Br₄Cr₄OS₃ [Pmm2, orthorhombic] by DFT-HSE06 => magnetic moment 1.0 μB/atom
CCo₄NNi₄ [P4/mmm, tetragonal] by DFT-PBEsol => magnetic moment 0.8 μB/atom
CrN₂Ta [P3̄m1, trigonal] by PW91 => magnetic moment 0.4 μB/atom
O₈TiV₂W [Pm, monoclinic], in the unit cell of Hf₂WTiO₈ by DFT (LDA) => magnetic moment 0.3 μB/atom